Computed values

Calculations on the gas-phase reaction Zr(NiPr2)(OMe)3 → ZrH(OMe)3 + iPrN=CMe2 with transition-state theory on CCSD(T)//PBE0-D3(BJ) (remark: not checked against measurements; the saddle lies below the separated products) yield a log10 of the first-order rate coefficient at the high-pressure limit, in s⁻¹, at 300 °C of -2.0 and a log10 of the first-order rate coefficient at the high-pressure limit, in s⁻¹, at 400 °C of 0.3.